ordered PbSnSeS0.5Te0.5 in Cm by HSE06 -> crystallographic density Dx 6.896 g/cm3, mean nearest-neighbour distance 2.901 angstrom, unit cell dimension a 14.43 angstrom, cell length b 4.324 angstrom, lattice constant c 7.615 angstrom, ∠(a, c) of the conventional cell 100.7 degrees
Pb2SrS3 in Immm by HSE06 -> crystallographic density Dx 6.146 g/cm3, mean nearest-neighbour distance 2.993 angstrom, unit cell dimension a 4.240 angstrom, cell length b 5.986 angstrom, lattice constant c 12.74 angstrom, mean Pb-site bond distance (CN = 6) 2.999 angstrom
MgB2Se3S in Cm by r²SCAN -> crystallographic density Dx 3.762 g/cm3, mean nearest-neighbour distance 2.080 angstrom, unit cell dimension a 10.02 angstrom, cell length b 5.447 angstrom, lattice constant c 7.042 angstrom, ∠(a, c) of the conventional cell 133.7 degrees
Sr3VPO8 in R3m by r²SCAN -> crystallographic density Dx 4.492 g/cm3, mean nearest-neighbour distance 1.821 angstrom, unit cell dimension a 5.502 angstrom, lattice constant c 20.00 angstrom, mean P-site bond distance (CN = 4) 1.550 angstrom
RbGaF4 in P4/mmm by HSE06 -> crystallographic density Dx 4.046 g/cm3, unit cell dimension a 3.850 angstrom, mean Rb-site bond distance (CN = 8) 3.043 angstrom
In2GaPSb2 in Cm by r²SCAN -> crystallographic density Dx 5.363 g/cm3, mean nearest-neighbour distance 2.538 angstrom, average distance from Ga to its 4 nearest neighbors 2.588 angstrom
ordered ScAl0.5Ga0.5WO6 in P-3 by HSE06 -> crystallographic density Dx 6.514 g/cm3, mean nearest-neighbour distance 1.934 angstrom, unit cell dimension a 5.068 angstrom, lattice constant c 8.552 angstrom, average distance from Al to its 6 nearest neighbors 1.960 angstrom, average distance from Ga to its 6 nearest neighbors 2.034 angstrom
ordered LaAl0.5In1.5Te3 in Cm by GGA-PBEsol -> crystallographic density Dx 5.985 g/cm3, mean nearest-neighbour distance 2.975 angstrom, unit cell dimension a 7.808 angstrom, cell length b 13.51 angstrom, lattice constant c 7.909 angstrom, ∠(a, c) of the conventional cell 109.7 degrees
Mg2Ag6B in Fm-3m by r²SCAN -> crystallographic density Dx 7.768 g/cm3, mean nearest-neighbour distance 2.367 angstrom, unit cell dimension a 8.454 angstrom, avg. 1NN shell distance (Ag site) 2.189 angstrom
ScTiAg in P4/nmm by r²SCAN -> crystallographic density Dx 5.794 g/cm3, mean nearest-neighbour distance 2.890 angstrom, unit cell dimension a 3.073 angstrom, lattice constant c 12.18 angstrom, mean Ag-site bond distance (CN = 13) 3.033 angstrom
LaAgCdP2 in P3m1 by r²SCAN -> crystallographic density Dx 6.211 g/cm3, mean nearest-neighbour distance 2.701 angstrom, unit cell dimension a 4.305 angstrom, lattice constant c 7.016 angstrom, mean P-site bond distance (CN = 7) 2.813 angstrom
ordered HgS0.5Te0.5 in P3m1 by r²SCAN -> crystallographic density Dx 7.602 g/cm3, mean nearest-neighbour distance 2.651 angstrom, unit cell dimension a 4.419 angstrom, lattice constant c 21.73 angstrom, mean Hg-site bond distance (CN = 4) 2.715 angstrom
MgZn2O3 in Immm by HSE06 -> crystallographic density Dx 5.272 g/cm3, mean nearest-neighbour distance 1.957 angstrom, unit cell dimension a 2.933 angstrom, cell length b 4.504 angstrom, lattice constant c 9.684 angstrom, mean Mg-site bond distance (CN = 8) 2.432 angstrom
hexagonal CoNiP in P-62m by GGA-PBEsol -> crystallographic density Dx 7.888 g/cm3, mean nearest-neighbour distance 2.198 angstrom, unit cell dimension a 5.754 angstrom, lattice constant c 3.273 angstrom, mean Co-site bond distance (CN = 11) 2.489 angstrom
ordered KCaI0.5Br2.5 in Amm2 by HSE06 -> crystallographic density Dx 3.279 g/cm3, mean nearest-neighbour distance 3.024 angstrom, unit cell dimension a 11.24 angstrom, cell length b 4.298 angstrom, lattice constant c 14.36 angstrom, average distance from Br to its 2 nearest neighbors 2.920 angstrom
CsMgZn3As3 in Pmm2 by r²SCAN -> crystallographic density Dx 4.976 g/cm3, mean nearest-neighbour distance 2.688 angstrom, unit cell dimension a 4.198 angstrom, cell length b 4.285 angstrom, lattice constant c 10.72 angstrom, mean Mg-site bond distance (CN = 9) 2.860 angstrom
BaIrAsO6 in P312 by HSE06 -> crystallographic density Dx 6.443 g/cm3, mean nearest-neighbour distance 1.947 angstrom, unit cell dimension a 5.082 angstrom, lattice constant c 5.767 angstrom, mean Ir-site bond distance (CN = 6) 1.949 angstrom
Ti2MoAlC2 in P63mc by r²SCAN -> crystallographic density Dx 5.437 g/cm3, mean nearest-neighbour distance 2.215 angstrom, unit cell dimension a 3.040 angstrom, lattice constant c 18.52 angstrom, mean Mo-site bond distance (CN = 3) 2.102 angstrom
CsNa2Bi in Pmmn, P = 3 GPa by HSE06 -> crystallographic density Dx 5.321 g/cm3, mean nearest-neighbour distance 3.397 angstrom, shortest bond length from Cs to its first coordination sphere 3.400 angstrom, first-shell Cs bond distance (max.) 5.548 angstrom, volume change -26.85 %
La3Ti3Al2C2 in Fmmm by r²SCAN -> crystallographic density Dx 5.057 g/cm3, mean nearest-neighbour distance 2.489 angstrom, unit cell dimension a 8.457 angstrom, cell length b 9.671 angstrom, lattice constant c 10.25 angstrom, average distance from Ti to its 2 nearest neighbors 2.124 angstrom
Ti6Ga2O in Fm-3m by GGA-PBEsol -> crystallographic density Dx 5.682 g/cm3, mean nearest-neighbour distance 2.247 angstrom, unit cell dimension a 8.028 angstrom, mean O-site bond distance (CN = 6) 2.078 angstrom
Zr4SiGe3Te2Se2 in Fmm2 by r²SCAN -> crystallographic density Dx 6.650 g/cm3, mean nearest-neighbour distance 2.762 angstrom, unit cell dimension a 7.392 angstrom, cell length b 7.393 angstrom, lattice constant c 18.72 angstrom, average distance from Si to its 8 nearest neighbors 2.725 angstrom
Rb2PtO2 in Immm by r²SCAN -> crystallographic density Dx 7.270 g/cm3, mean nearest-neighbour distance 2.404 angstrom, unit cell dimension a 3.241 angstrom, cell length b 6.157 angstrom, lattice constant c 9.111 angstrom, mean O-site bond distance (CN = 2) 2.073 angstrom
Cu3Au-type MnNi3, uniaxially strained by +2% along [001] by r²SCAN -> crystallographic density Dx 8.535 g/cm3, mean nearest-neighbour distance 2.492 angstrom, shortest bond length from Ni to its first coordination sphere 2.492 angstrom, first-shell Ni bond distance (max.) 2.526 angstrom, mean strain normal to the load axis -0.672 %
BaCaBiPO6 in R3 by r²SCAN -> crystallographic density Dx 6.569 g/cm3, mean nearest-neighbour distance 1.956 angstrom, unit cell dimension a 5.754 angstrom, lattice constant c 13.58 angstrom, mean P-site bond distance (CN = 6) 1.747 angstrom
ordered La3Zn0.5Cd1.5 in Amm2 by r²SCAN -> crystallographic density Dx 6.661 g/cm3, mean nearest-neighbour distance 3.303 angstrom, unit cell dimension a 5.539 angstrom, cell length b 5.535 angstrom, lattice constant c 20.10 angstrom, average distance from Zn to its 8 nearest neighbors 3.321 angstrom
Ta2TiNi in P4mm by GGA-PBEsol -> crystallographic density Dx 12.54 g/cm3, mean nearest-neighbour distance 2.644 angstrom, unit cell dimension a 2.833 angstrom, lattice constant c 7.728 angstrom, mean Ta-site bond distance (CN = 13) 2.936 angstrom
Sr2AgGa in P4/mmm by r²SCAN -> crystallographic density Dx 4.973 g/cm3, mean nearest-neighbour distance 3.367 angstrom, unit cell dimension a 3.816 angstrom, lattice constant c 8.092 angstrom, mean Ga-site bond distance (CN = 8) 3.361 angstrom
Li2TlPBr6 in R-3 by HSE06 -> crystallographic density Dx 3.962 g/cm3, mean nearest-neighbour distance 2.673 angstrom, unit cell dimension a 6.694 angstrom, lattice constant c 23.61 angstrom, mean P-site bond distance (CN = 6) 2.568 angstrom
Zr2VGaN in Cmc2_1 by r²SCAN -> crystallographic density Dx 6.881 g/cm3, mean nearest-neighbour distance 2.268 angstrom, unit cell dimension a 3.256 angstrom, cell length b 10.73 angstrom, lattice constant c 8.760 angstrom, average distance from Zr to its 2 nearest neighbors 2.248 angstrom
In3AlP3As in Cm by r²SCAN -> crystallographic density Dx 4.489 g/cm3, mean nearest-neighbour distance 2.478 angstrom, unit cell dimension a 13.70 angstrom, cell length b 4.129 angstrom, lattice constant c 7.163 angstrom, ∠(a, c) of the conventional cell 99.95 degrees
Mg2LaGdSc4Pt4 in C2/m by GGA-PBEsol -> crystallographic density Dx 8.761 g/cm3, mean nearest-neighbour distance 2.806 angstrom, unit cell dimension a 15.29 angstrom, cell length b 4.700 angstrom, lattice constant c 8.113 angstrom, ∠(a, c) of the conventional cell 122.0 degrees